Calculated properties

| formula | symmetry | system | functional | result |
|---|---|---|---|---|
| α-NaVO3 | - | - | a learned potential, on slabs that it relaxed and DFT didn't | weighted surface energy ⟨γ⟩ from the Wulff construction (slabs optimised with an ML potential, not with DFT) 0.45 J/m²; area fraction of the dominant facet family in the Wulff shape (MLIP-relaxed slabs, no DFT relaxation) 53 %; equilibrium morphology flatness from MLFF-optimised slabs without DFT re-optimisation 1.01; equilibrium morphology elongation (slabs optimised with an ML potential, not with DFT) 1.5; Wulff shape sphericity (MLIP-relaxed slabs, no DFT relaxation) 0.88 |
| tetragonal Cu2 Hg1 O4 | I4_1/a, no. 88 | - | a learned potential, on slabs that it relaxed and DFT didn't | weighted surface energy ⟨γ⟩ from the Wulff construction (slabs optimised with an ML potential, not with DFT) 1.275 J/m²; area fraction of the dominant facet family in the Wulff shape (MLIP-relaxed slabs, no DFT relaxation) 32 %; equilibrium morphology flatness from MLFF-optimised slabs without DFT re-optimisation 1; equilibrium morphology elongation (slabs optimised with an ML potential, not with DFT) 1.21; Wulff shape sphericity (MLIP-relaxed slabs, no DFT relaxation) 0.96 |
| monoclinic In6 Se7 | P2_1/m, no. 11 | - | a learned potential, on slabs that it relaxed and DFT didn't | weighted surface energy ⟨γ⟩ from the Wulff construction (slabs optimised with an ML potential, not with DFT) 0.41 J/m²; area fraction of the dominant facet family in the Wulff shape (MLIP-relaxed slabs, no DFT relaxation) 24 %; equilibrium morphology flatness from MLFF-optimised slabs without DFT re-optimisation 1.22; equilibrium morphology elongation (slabs optimised with an ML potential, not with DFT) 1.095; Wulff shape sphericity (MLIP-relaxed slabs, no DFT relaxation) 0.91 |
| monoclinic As2 Mg1 O8 Sn1 | C2/m, no. 12 | - | a learned potential, on slabs that it relaxed and DFT didn't | weighted surface energy ⟨γ⟩ from the Wulff construction (slabs optimised with an ML potential, not with DFT) 0.94 J/m²; area fraction of the dominant facet family in the Wulff shape (MLIP-relaxed slabs, no DFT relaxation) 38 %; equilibrium morphology flatness from MLFF-optimised slabs without DFT re-optimisation 1.69; equilibrium morphology elongation (slabs optimised with an ML potential, not with DFT) 1.14; Wulff shape sphericity (MLIP-relaxed slabs, no DFT relaxation) 0.852 |
| monoclinic Ba1 Pd5 Si12 | C2/m, no. 12 | - | a learned potential, on slabs that it relaxed and DFT didn't | weighted surface energy ⟨γ⟩ from the Wulff construction (slabs optimised with an ML potential, not with DFT) 1.25 J/m²; area fraction of the dominant facet family in the Wulff shape (MLIP-relaxed slabs, no DFT relaxation) 14 %; equilibrium morphology flatness from MLFF-optimised slabs without DFT re-optimisation 1.12; equilibrium morphology elongation (slabs optimised with an ML potential, not with DFT) 1.03; Wulff shape sphericity (MLIP-relaxed slabs, no DFT relaxation) 0.97 |
| monoclinic Ga2 O7 Si2 | C2/c, no. 15 | - | a learned potential, on slabs that it relaxed and DFT didn't | weighted surface energy ⟨γ⟩ from the Wulff construction (slabs optimised with an ML potential, not with DFT) 1.09 J/m²; area fraction of the dominant facet family in the Wulff shape (MLIP-relaxed slabs, no DFT relaxation) 61 %; equilibrium morphology flatness from MLFF-optimised slabs without DFT re-optimisation 1.36; equilibrium morphology elongation (slabs optimised with an ML potential, not with DFT) 1.19; Wulff shape sphericity (MLIP-relaxed slabs, no DFT relaxation) 0.844 |
| Ni2B | I4/mcm | - | a learned potential, on slabs that it relaxed and DFT didn't | weighted surface energy ⟨γ⟩ from the Wulff construction (slabs optimised with an ML potential, not with DFT) 2.75 J/m²; area fraction of the dominant facet family in the Wulff shape (MLIP-relaxed slabs, no DFT relaxation) 52.8 %; equilibrium morphology flatness from MLFF-optimised slabs without DFT re-optimisation 1.01; equilibrium morphology elongation (slabs optimised with an ML potential, not with DFT) 1; Wulff shape sphericity (MLIP-relaxed slabs, no DFT relaxation) 0.97 |
| epsilon-AuSn2 | - | - | a learned potential, on slabs that it relaxed and DFT didn't | weighted surface energy ⟨γ⟩ from the Wulff construction (slabs optimised with an ML potential, not with DFT) 0.913 J/m²; area fraction of the dominant facet family in the Wulff shape (MLIP-relaxed slabs, no DFT relaxation) 17 %; equilibrium morphology flatness from MLFF-optimised slabs without DFT re-optimisation 1.11; equilibrium morphology elongation (slabs optimised with an ML potential, not with DFT) 1.03; Wulff shape sphericity (MLIP-relaxed slabs, no DFT relaxation) 0.97 |
| hexagonal Ho1 In1 Pt1 | P-62m, no. 189 | face: (0 0 1) | a learned potential, on slabs that it relaxed and DFT didn't | weighted surface energy ⟨γ⟩ from the Wulff construction (slabs optimised with an ML potential, not with DFT) 1.50 J/m²; area fraction of the dominant facet family in the Wulff shape (MLIP-relaxed slabs, no DFT relaxation) 50 %; equilibrium morphology flatness from MLFF-optimised slabs without DFT re-optimisation 1.098; equilibrium morphology elongation (slabs optimised with an ML potential, not with DFT) 1; Wulff shape sphericity (MLIP-relaxed slabs, no DFT relaxation) 0.96; relative area of the {001} form in the equilibrium morphology (slabs optimised with a machine-learning force field, not by DFT) 1 % |
| tetragonal P4 Zn1 | P4_12_12, no. 92 | - | a learned potential, on slabs that it relaxed and DFT didn't | weighted surface energy ⟨γ⟩ from the Wulff construction (slabs optimised with an ML potential, not with DFT) 0.85 J/m²; area fraction of the dominant facet family in the Wulff shape (MLIP-relaxed slabs, no DFT relaxation) 43 %; equilibrium morphology flatness from MLFF-optimised slabs without DFT re-optimisation 1; equilibrium morphology elongation (slabs optimised with an ML potential, not with DFT) 1.03; Wulff shape sphericity (MLIP-relaxed slabs, no DFT relaxation) 0.96 |
| tetragonal Cd1 Er2 Os1 | P4/mmm, no. 123 | - | a learned potential, on slabs that it relaxed and DFT didn't | weighted surface energy ⟨γ⟩ from the Wulff construction (slabs optimised with an ML potential, not with DFT) 1.46 J/m²; area fraction of the dominant facet family in the Wulff shape (MLIP-relaxed slabs, no DFT relaxation) 24 %; equilibrium morphology flatness from MLFF-optimised slabs without DFT re-optimisation 1.387; equilibrium morphology elongation (slabs optimised with an ML potential, not with DFT) 1; Wulff shape sphericity (MLIP-relaxed slabs, no DFT relaxation) 0.95 |
| Ba2VS4 | Pnma | - | a learned potential, on slabs that it relaxed and DFT didn't | weighted surface energy ⟨γ⟩ from the Wulff construction (slabs optimised with an ML potential, not with DFT) 0.492 J/m²; area fraction of the dominant facet family in the Wulff shape (MLIP-relaxed slabs, no DFT relaxation) 26 %; equilibrium morphology flatness from MLFF-optimised slabs without DFT re-optimisation 1.07; equilibrium morphology elongation (slabs optimised with an ML potential, not with DFT) 1.17; Wulff shape sphericity (MLIP-relaxed slabs, no DFT relaxation) 0.92 |
| monoclinic Ca1 Ni1 O6 Si2 | C2/c, no. 15 | - | a learned potential, on slabs that it relaxed and DFT didn't | weighted surface energy ⟨γ⟩ from the Wulff construction (slabs optimised with an ML potential, not with DFT) 1.26 J/m²; area fraction of the dominant facet family in the Wulff shape (MLIP-relaxed slabs, no DFT relaxation) 38 %; equilibrium morphology flatness from MLFF-optimised slabs without DFT re-optimisation 1.18; equilibrium morphology elongation (slabs optimised with an ML potential, not with DFT) 1.082; Wulff shape sphericity (MLIP-relaxed slabs, no DFT relaxation) 0.92 |
| Zr2CTe | R3m | - | a learned potential, on slabs that it relaxed and DFT didn't | weighted surface energy ⟨γ⟩ from the Wulff construction (slabs optimised with an ML potential, not with DFT) 1.62 J/m²; area fraction of the dominant facet family in the Wulff shape (MLIP-relaxed slabs, no DFT relaxation) 39 %; equilibrium morphology flatness from MLFF-optimised slabs without DFT re-optimisation 1.325; equilibrium morphology elongation (slabs optimised with an ML potential, not with DFT) 1; Wulff shape sphericity (MLIP-relaxed slabs, no DFT relaxation) 0.93 |
| tetragonal Pt8 Ti1 | I4/mmm, no. 139 | - | a learned potential, on slabs that it relaxed and DFT didn't | weighted surface energy ⟨γ⟩ from the Wulff construction (slabs optimised with an ML potential, not with DFT) 2.46 J/m²; area fraction of the dominant facet family in the Wulff shape (MLIP-relaxed slabs, no DFT relaxation) 55.1 %; equilibrium morphology flatness from MLFF-optimised slabs without DFT re-optimisation 1; equilibrium morphology elongation (slabs optimised with an ML potential, not with DFT) 1.08; Wulff shape sphericity (MLIP-relaxed slabs, no DFT relaxation) 0.94 |
| K2SO4 | Pnma | - | a learned potential, on slabs that it relaxed and DFT didn't | weighted surface energy ⟨γ⟩ from the Wulff construction (slabs optimised with an ML potential, not with DFT) 0.41 J/m²; area fraction of the dominant facet family in the Wulff shape (MLIP-relaxed slabs, no DFT relaxation) 24 %; equilibrium morphology flatness from MLFF-optimised slabs without DFT re-optimisation 1.1; equilibrium morphology elongation (slabs optimised with an ML potential, not with DFT) 1.01; Wulff shape sphericity (MLIP-relaxed slabs, no DFT relaxation) 0.958 |
| cubic Hf1 Os2 Sc1 | Fm-3m, no. 225 | - | a learned potential, on slabs that it relaxed and DFT didn't | weighted surface energy ⟨γ⟩ from the Wulff construction (slabs optimised with an ML potential, not with DFT) 2.97 J/m²; area fraction of the dominant facet family in the Wulff shape (MLIP-relaxed slabs, no DFT relaxation) 45.8 %; equilibrium morphology flatness from MLFF-optimised slabs without DFT re-optimisation 1; equilibrium morphology elongation (slabs optimised with an ML potential, not with DFT) 1; Wulff shape sphericity (MLIP-relaxed slabs, no DFT relaxation) 0.97 |
| orthorhombic Pd1 Ti1 Zr1 | Amm2, no. 38 | - | a learned potential, on slabs that it relaxed and DFT didn't | weighted surface energy ⟨γ⟩ from the Wulff construction (slabs optimised with an ML potential, not with DFT) 2.13 J/m²; area fraction of the dominant facet family in the Wulff shape (MLIP-relaxed slabs, no DFT relaxation) 15.8 %; equilibrium morphology flatness from MLFF-optimised slabs without DFT re-optimisation 1.02; equilibrium morphology elongation (slabs optimised with an ML potential, not with DFT) 1; Wulff shape sphericity (MLIP-relaxed slabs, no DFT relaxation) 0.98 |
| Bi2SiO5 | Cmc21 | - | a learned potential, on slabs that it relaxed and DFT didn't | weighted surface energy ⟨γ⟩ from the Wulff construction (slabs optimised with an ML potential, not with DFT) 1.03 J/m²; area fraction of the dominant facet family in the Wulff shape (MLIP-relaxed slabs, no DFT relaxation) 21 %; equilibrium morphology flatness from MLFF-optimised slabs without DFT re-optimisation 1.05; equilibrium morphology elongation (slabs optimised with an ML potential, not with DFT) 1.12; Wulff shape sphericity (MLIP-relaxed slabs, no DFT relaxation) 0.96 |
| cubic In1 Mn3 Pt12 | Im-3m, no. 229 | - | a learned potential, on slabs that it relaxed and DFT didn't | weighted surface energy ⟨γ⟩ from the Wulff construction (slabs optimised with an ML potential, not with DFT) 2.23 J/m²; area fraction of the dominant facet family in the Wulff shape (MLIP-relaxed slabs, no DFT relaxation) 50.9 %; equilibrium morphology flatness from MLFF-optimised slabs without DFT re-optimisation 1; equilibrium morphology elongation (slabs optimised with an ML potential, not with DFT) 1; Wulff shape sphericity (MLIP-relaxed slabs, no DFT relaxation) 0.95 |
| monoclinic Mo1 O5 P1 | Cc, no. 9 | - | a learned potential, on slabs that it relaxed and DFT didn't | weighted surface energy ⟨γ⟩ from the Wulff construction (slabs optimised with an ML potential, not with DFT) 1.23 J/m²; area fraction of the dominant facet family in the Wulff shape (MLIP-relaxed slabs, no DFT relaxation) 31 %; equilibrium morphology flatness from MLFF-optimised slabs without DFT re-optimisation 1.04; equilibrium morphology elongation (slabs optimised with an ML potential, not with DFT) 1.3; Wulff shape sphericity (MLIP-relaxed slabs, no DFT relaxation) 0.94 |
| tetragonal Cu1 Ga1 Te4 Zn2 | I-4, no. 82 | - | a learned potential, on slabs that it relaxed and DFT didn't | weighted surface energy ⟨γ⟩ from the Wulff construction (slabs optimised with an ML potential, not with DFT) 0.50 J/m²; area fraction of the dominant facet family in the Wulff shape (MLIP-relaxed slabs, no DFT relaxation) 78 %; equilibrium morphology flatness from MLFF-optimised slabs without DFT re-optimisation 1.16; equilibrium morphology elongation (slabs optimised with an ML potential, not with DFT) 1; Wulff shape sphericity (MLIP-relaxed slabs, no DFT relaxation) 0.91 |
| orthorhombic Sb2 Sc5 | Cmcm, no. 63 | - | a learned potential, on slabs that it relaxed and DFT didn't | weighted surface energy ⟨γ⟩ from the Wulff construction (slabs optimised with an ML potential, not with DFT) 1.23 J/m²; area fraction of the dominant facet family in the Wulff shape (MLIP-relaxed slabs, no DFT relaxation) 41 %; equilibrium morphology flatness from MLFF-optimised slabs without DFT re-optimisation 1.131; equilibrium morphology elongation (slabs optimised with an ML potential, not with DFT) 1; Wulff shape sphericity (MLIP-relaxed slabs, no DFT relaxation) 0.92 |
| tetragonal Ag3 Hg2 In3 Te8 | P-4, no. 81 | - | a learned potential, on slabs that it relaxed and DFT didn't | weighted surface energy ⟨γ⟩ from the Wulff construction (slabs optimised with an ML potential, not with DFT) 0.34 J/m²; area fraction of the dominant facet family in the Wulff shape (MLIP-relaxed slabs, no DFT relaxation) 42 %; equilibrium morphology flatness from MLFF-optimised slabs without DFT re-optimisation 1.474; equilibrium morphology elongation (slabs optimised with an ML potential, not with DFT) 1; Wulff shape sphericity (MLIP-relaxed slabs, no DFT relaxation) 0.86 |